Calculated properties

At the r²SCAN+rVV10 level, LiAlGeTe4 (I-4, no. 82) shows a crystal density of 4.72 g/cm³, an energy above the convex hull of competing phases of 17 meV per atom and an atomisation energy per atom of 3.25 eV/atom. According to r²SCAN+rVV10, PbTm2Se4 (I-42d, no. 122) has a crystal density of 8.42 g/cm³ and an energy above the convex hull of competing phases of 102 meV per atom. Experimentally, PbTm2Se4 (orthorhombic, Pnma) has a density of 7.594 g/cm³ (calculated from X-ray cell). According to r²SCAN, Li2Mg6Al (C2/m, no. 12) has a crystal density of 1.68 g/cm³, an energy above the convex hull of competing phases of 31 meV per atom, an atomisation energy per atom of 1.92 eV/atom and a DOS at the Fermi level of 0.32 per eV per atom. According to r²SCAN, Ni3IrSi2 (Pmc21, no. 26) has a crystal density of 10.16 g/cm³, an energy above the convex hull of competing phases of 0 meV per atom, an atomisation energy per atom of 5.62 eV/atom and a DOS at the Fermi level of 0.27 per eV per atom.